According to r2SCAN+rVV10, the etch step (*Ge)2(*GeCl)GeCl + HCl(g) → (*Ge)2GeCl2 + *GeHCl (HCl breaking the Ge-Ge dimer bond) on Ge(100)-(2×1), with one Cl on each dimer atom (1.28 nm² cell) has a Ge-Cl distance at the transition state (a bond that the reaction forms) of 2.51 Å, a Ge-H distance at the transition state (a bond that the reaction forms) of 1.99 Å, a Cl-H distance at the transition state (a bond that the reaction breaks) of 1.40 Å, a Ge-Ge distance at the transition state (a bond that the reaction breaks) of 3.12 Å and a lower bound on the transition state's imaginary frequency of 422 cm-1.
According to r2SCAN+rVV10, the etch step (*Ge)GeCl3 → *GeCl + GeCl2(g) (GeCl2 leaving; once the site has reacted with 2 Cl2) on Si0.5Ge0.5(100)-(2×1), with one Cl on each dimer atom (at a site where one Ge atom starts bonded to Cl at 2.17, Cl at 2.17, Cl at 2.18, Ge at 2.57 Å, 1.22 nm² cell) (remark: includes the strain of a crowded layer; one random arrangement of the alloy) has a Ge-Cl distance at the transition state (a bond that the reaction forms) of 3.35 Å, a Ge-Cl distance at the transition state (a bond that the reaction breaks) of 2.27 Å, a Ge-Ge distance at the transition state (a bond that the reaction breaks) of 3.21 Å and a lower bound on the transition state's imaginary frequency of 59 cm-1.
At the r2SCAN+rVV10 level, the etch step (*Si)2(*SiCl)GeCl → the surface without it + GeCl2(g) (GeCl2 leaving, with its neighbour's Cl; Ge in place of the reacting Si atom) on Si(100)-(2×1) passivated with one Cl per dimer atom (two per dimer) (1.18 nm² cell) (remark: the saddle covers only part of the step) shows a Ge-Cl distance at the transition state (a bond that the reaction forms) of 2.80 Å, a Si-Cl distance at the transition state (a bond that the reaction breaks) of 2.10 Å, a Ge-Si distance at the transition state (a bond that the reaction breaks, shortest of 3) of 2.57 Å, a Ge-Si distance at the transition state (a bond that the reaction breaks, longest of 3) of 4.27 Å and a lower bound on the transition state's imaginary frequency of 68 cm-1.